{"compound": "I-42d ZnSnP2(100) covered by P-4m2 Si3Ge(110) [diamond structure (100)], fit 2", "method": "r²SCAN+rVV10", "minimum film–substrate interatomic distance [angstrom]": 2.33}
{"compound": "Pnnm FeP2(001) covered by P42/mnm TaO2(100)", "method": "r²SCAN+rVV10", "shortest distance across the interface [angstrom]": 1.74, "interface dipole [eV]": -0.30}
{"compound": "Pm-3m LaAlO3(110) covered by P4/mmm TiAl(110)", "method": "r²SCAN+rVV10", "shortest distance across the interface [angstrom]": 1.89, "interface dipole [eV]": 0.75}
{"compound": "R-3m SrNiF6(11-20) covered by I4/mmm Mn2Au(001)", "method": "r²SCAN+rVV10", "shortest distance across the interface [angstrom]": 1.82, "interface dipole [eV]": -3.77}
{"compound": "Pnma GeS(100) covered by P6222 CrSi2(10-10)", "method": "r²SCAN+rVV10", "shortest distance across the interface [angstrom]": 2.30}
{"compound": "P21/c As2Se3(010) covered by I4/mcm CoSn2(101)", "method": "r²SCAN+rVV10", "shortest distance across the interface [angstrom]": 2.34, "interface dipole [eV]": -0.21}
{"compound": "I4/mmm Ca2ZnN2(001) covered by P63/mmc Ti2AlN(0001)", "method": "r²SCAN+rVV10", "shortest distance across the interface [angstrom]": 2.00, "interface dipole [eV]": 2.88}
{"compound": "F-43m GaP(100) covered by C2/m TaSb2(10-1)", "method": "r²SCAN+rVV10", "shortest distance across the interface [angstrom]": 2.44, "interface dipole [eV]": -0.99}
{"compound": "I-42d CuBS2(101) covered by Cmcm Hf3AlN(021)", "method": "r²SCAN+rVV10", "shortest distance across the interface [angstrom]": 2.32, "interface dipole [eV]": 0.13}
{"compound": "I41/amd TiO2(101) covered by Pm-3m NbO(110)", "method": "r²SCAN+rVV10", "shortest distance across the interface [angstrom]": 1.95, "interface dipole [eV]": -2.49}
{"compound": "P-43m Cu3VSe4(100) covered by Pm-3m RuAl(100)", "method": "r²SCAN+rVV10", "shortest distance across the interface [angstrom]": 2.36, "interface dipole [eV]": -0.82}
{"compound": "P63/mmc BN(0001) covered by P-31c Ti6O(0001)", "method": "r²SCAN+rVV10", "shortest distance across the interface [angstrom]": 2.24, "interface dipole [eV]": 1.63}
{"compound": "R3m InSe(0001) covered by Cmcm TiSi2(010)", "method": "r²SCAN+rVV10", "shortest distance across the interface [angstrom]": 2.60, "interface dipole [eV]": -0.44}
{"compound": "P6/mmm BaAg5(0001) on P63mc CdS(11-20)", "method": "r²SCAN+rVV10", "shortest distance across the interface [angstrom]": 2.64, "interface dipole [eV]": -2.27}
{"compound": "Fm-3m ScN(100) covered by Pnma IrSi(101)", "method": "r²SCAN+rVV10", "shortest distance across the interface [angstrom]": 1.83, "interface dipole [eV]": 2.01}
{"compound": "P63/mmc PdTe(10-10) on Fm-3m Ba2MgWO6(110)", "method": "r²SCAN+rVV10", "shortest distance across the interface [angstrom]": 2.01, "interface dipole [eV]": 1.39}
{"compound": "R-3m RbLuSe2(10-14) covered by P63/mmc V2GaC(0001)", "method": "r²SCAN+rVV10", "shortest distance across the interface [angstrom]": 2.52, "interface dipole [eV]": 2.66}
{"compound": "P63/mmc CaIn2P2(0001) covered by Im-3m Mo(110)", "method": "r²SCAN+rVV10", "shortest distance across the interface [angstrom]": 2.77, "interface dipole [eV]": 0.15}
{"compound": "P4/nmm BaZrN2(001) covered by Fm-3m ThSe(100)", "method": "r²SCAN+rVV10", "shortest distance across the interface [angstrom]": 2.42, "interface dipole [eV]": 2.49}
{"compound": "I-42d CuInTe2(001) covered by Pm-3m VRh3(100)", "method": "r²SCAN+rVV10", "shortest distance across the interface [angstrom]": 2.59}
{"compound": "P63/mmc Cd(10-10) on P21/m TiS3(001)", "method": "r²SCAN+rVV10", "shortest distance across the interface [angstrom]": 3.00, "interface dipole [eV]": -0.90}
{"compound": "R-3 La4Ti3O12(0001) on P3221 SiO2(10-10)", "method": "r²SCAN+rVV10", "shortest distance across the interface [angstrom]": 1.63}
{"compound": "Fm-3m PtSn2(111) on Fd-3m C(111)", "method": "r²SCAN+rVV10", "shortest distance across the interface [angstrom]": 2.16}
{"compound": "F-43m AlP(110) covered by P6422 TaSi2(10-10)", "method": "r²SCAN+rVV10", "shortest distance across the interface [angstrom]": 2.37, "interface dipole [eV]": -1.06}